formula & case & functional & remark & result \\
\hline
amorphous InGaZnO$_4$ with an areal OH density of 6.9 groups/nm² & reaction O-Sn(iPr)(NMe2)2* + H2O → O-Sn(iPr)(NMe2)(OH)* + HNMe2 (co-reactant's ligand exchange; following O-H* + Sn(iPr)(NMe2)3 → O-Sn(iPr)(NMe2)2* + HNMe2; the grafted Sn is bonded to two O of the surface), 1.16 nm² slab cell & r2SCAN+rVV10 & one patch of a glass that a learned potential made & d(H–N) at the TS (bond formed) 1.28 Å; d(Sn–O) at the TS (bond formed) 2.57 Å; TS bond length of the O–H bond that is cleaved 1.24 Å; TS bond length of the Sn–N bond that is cleaved 2.24 Å; lower bound on ν‡ (imaginary mode, absolute value) 862 1/cm \\
β-Si$_3$N$_4$(0001) with mixed NH$_2$ (6.0 per nm²) and NH (6.0 per nm²) termination & reaction N-H* + HfCp(NMe2)3 → N-Hf(C5H5)(NMe2)2* + HNMe2 (first ligand exchange), 1.50 nm² slab cell & r2SCAN+rVV10 & - & d(H–N) at the TS (bond formed) 1.26 Å; d(Hf–N) at the TS (bond formed) 2.52 Å; TS bond length of the N–H bond that is cleaved 1.34 Å; TS bond length of the Hf–N bond that is cleaved 2.26 Å; lower bound on ν‡ (imaginary mode, absolute value) 1145 1/cm \\
TiN(100) (clean surface) & reaction SiMe2(tBu)(NMe2) → C8H20NSi* + H* (by C-H scission, with the H going to the surface's N; SiMe2(tBu)(NMe2) = (tert-butyl)(dimethylamino)dimethylsilane), lateral cell area: 1.16 nm² & r2SCAN+rVV10 & - & d$_{TS}$(H–N) of the bond formed in the reaction 1.25 Å; d$_{TS}$(C–H) of the bond cleaved in the reaction 1.55 Å; lower limit on the imaginary-mode wavenumber at the TS 1196 1/cm \\
hydroxylated monoclinic ZrO2(-111), with 4.5 bridging OH per nm² & reaction O-H* + Hf(NEtMe)4 → O-Hf(NEtMe)3* + HNEtMe (Hf(NEtMe)4 = tetrakis(ethylmethylamido)hafnium), 1.33 nm² cell & r2SCAN+rVV10 & - & d$_{TS}$(H–N) of the bond formed in the reaction 1.59 Å; d$_{TS}$(Hf–O) of the bond formed in the reaction 2.17 Å; d$_{TS}$(O–H) of the bond cleaved in the reaction 1.03 Å; lower limit on the imaginary-mode wavenumber at the TS 80 1/cm \\
Si(100) (2×1) reconstructed surface with every dimer atom capped by one H & reaction Si-H* + SiH3(NSi2H6) → Si-SiH3* + disilazane, lateral cell area: 1.18 nm² & r2SCAN+rVV10 & - & d$_{TS}$(H–N) of the bond formed in the reaction 1.06 Å; Si-Si separation at the saddle point (bond formed in the reaction) 3.08 Å; d$_{TS}$(Si–H) of the bond cleaved in the reaction 2.31 Å; d$_{TS}$(Si–N) of the bond cleaved in the reaction 1.86 Å; lower limit on the imaginary-mode wavenumber at the TS 101 1/cm; ZPE contribution to the energy of the transition state measured from the separated reactants 0.08 eV \\
clean (0001) facet of Ru & reaction C6H6N* + NH3 → aniline + NH2* at a full inhibitor layer of aniline (bound by aniline → C6H6N* + ½ H2; 1.9 per nm²), lateral cell area: 1.57 nm² & r2SCAN+rVV10 & - & d$_{TS}$(H–N) of the bond formed in the reaction 1.21 Å; d$_{TS}$(N–H) of the bond cleaved in the reaction 1.39 Å; d$_{TS}$(N–Ru) of the bond cleaved in the reaction 2.18 Å; smallest of the 8 scissile carbon–ruthenium bond distances at the transition state 2.14 Å; longest carbon–ruthenium distance in the transition state among the 8 such bonds broken in the reaction 2.76 Å; lower limit on the imaginary-mode wavenumber at the TS 925 1/cm \\
α-cristobalite SiO2(101) with 4.9 single silanols per nm² & reaction O-Ta(NMe2)4* + H2O → O-Ta(NMe2)3(OH)* + HNMe2 (co-reactant's ligand exchange; following O-H* + Ta(NMe2)5 → O-Ta(NMe2)4* + HNMe2; the grafted Ta is bonded to one O of the surface), 1.63 nm² cell & r2SCAN+rVV10 & - & d(H–N) at the TS (bond formed) 1.45 Å; d(Ta–O) at the TS (bond formed) 2.26 Å; TS bond length of the O–H bond that is cleaved 1.10 Å; TS bond length of the Ta–N bond that is cleaved 2.20 Å; lower bound on ν‡ (imaginary mode, absolute value) 481 1/cm \\
a-Al$_2$O$_3$ slab with 7.2 surface OH per nm² & reaction O-H* + Mo(NtBu)2(NMe2)2 → O-Mo(NtBu)(NHtBu)(NMe2)2* (Mo(NtBu)2(NMe2)2 = bis(tert-butylimido)bis(dimethylamido)molybdenum), lateral cell area: 2.22 nm² & r2SCAN+rVV10 & one patch of a glass that a learned potential made; the slab has a lower form & d$_{TS}$(H–N) of the bond formed in the reaction 1.29 Å; d$_{TS}$(Mo–O) of the bond formed in the reaction 2.07 Å; d$_{TS}$(O–H) of the bond cleaved in the reaction 1.18 Å; lower limit on the imaginary-mode wavenumber at the TS 239 1/cm \\
hydroxylated monoclinic HfO2(-111), with 2.3 terminal OH and 2.3 bridging OH per nm² & reaction O-H* + O-Hf(C5H5)(NMe2)2* → (O)2Hf(C5H5)(NMe2)* + HNMe2 (later ligand exchange; following O-H* + HfCp(NMe2)3 → O-Hf(C5H5)(NMe2)2* + HNMe2; the grafted Hf is bonded to two O of the surface), 1.31 nm² cell & r2SCAN+rVV10 & - & d(H–N) at the TS (bond formed) 1.42 Å; d(Hf–O) at the TS (bond formed) 3.00 Å; TS bond length of the O–H bond that is cleaved 1.14 Å; TS bond length of the shorter of the two Hf–N bonds that are cleaved 2.18 Å; TS bond length of the longer of the two Hf–N bonds that are cleaved 4.52 Å; lower bound on ν‡ (imaginary mode, absolute value) 455 1/cm \\